r²SCAN+rVV10 predicts that monoclinic BaHf6N8 (No. 10) has a G of 94 GPa and a Young's modulus (Y) of 239 GPa.
r²SCAN+rVV10 gives KBa7Sb3Te3 (R3) a magnetic moment per atom of 0.00 μB/atom.
DFT (r2SCAN) predicts that Gd3Bi2O8 (Cm) (remark: the magnetic order is undecided) has a magnetic moment per atom of 0.00 μB/atom.
RPBE predicts that a (130)-oriented orthorhombic Mn3AlC surface (No. 63) has a RPBE-calculated hydrogen adsorption energy ΔE_H* of -0.46 eV.
DFT (r2SCAN) gives Ti2NbO3 (P4/mmm) a density ρ of 5.65 g/cm3, an energy relative to the most stable decomposition products of 100 meV atom⁻¹, a cohesive energy of 6.59 eV atom⁻¹ and an electronic DOS g(E_F) of 0.57 per eV per atom.
DFT (r2SCAN) predicts that monoclinic Y12O12(CN2)4TeSe (No. 10) has a clamped-ion permittivity ε_∞ computed with the r2SCAN functional of 4.33.
DFT (r2SCAN) gives trigonal Mg6Hg2Ti4O7 (No. 164) a density ρ of 6.28 g/cm3, an energy relative to the most stable decomposition products of 52 meV atom⁻¹, a cohesive energy of 4.79 eV atom⁻¹ and an electronic DOS g(E_F) of 0.13 per eV per atom.
DFT (r2SCAN) predicts that a (116)-oriented tetragonal ZrCo2Al5 surface (No. 139) has an E_vac − E_F of 4.23 eV.